First-principles data

formula, space group, system, functional, remark, electron effective mass [m_e]
hexagonal BN, -, -, PBE+rVV10L, -, 0.60
WMoS2Se2, Pm, "ε_biax = +3% in the (001) plane, all other strains zero", r2SCAN+D3(BJ), doubtful, 0.53
ZnSnO2, P21/m, -, LDA, -, 0.36
trigonal Li2ZrF6, -, under biaxial strain of +1% in the (0001) plane, LDA, doubtful, 4.31
YSc2GaN4, Cm, at 4 gigapascals, GGA-PBE, -, 0.30
Hf3SnO8, Amm2, -, GGA-PBE, -, 0.54
RbO4Cl, F-43m, -, GGA-PBE, -, 0.59
KScSn2O6, P4/mmm, -, GGA-PBE, -, 0.21
WMoO6, Pm, under biaxial strain of +3.6% in the (001) plane, rev-vdW-DF2, doubtful, 1.30
Ba2Zr6BCl17, I4/m, -, GGA-PBEsol, -, 1.78
La3YO6, P3m1, -, GGA-PBE, doubtful, 1.62
CdMgTe2, P3m1, +0.8% biaxial strain in the (0001) plane, GLLB-SC, -, 0.14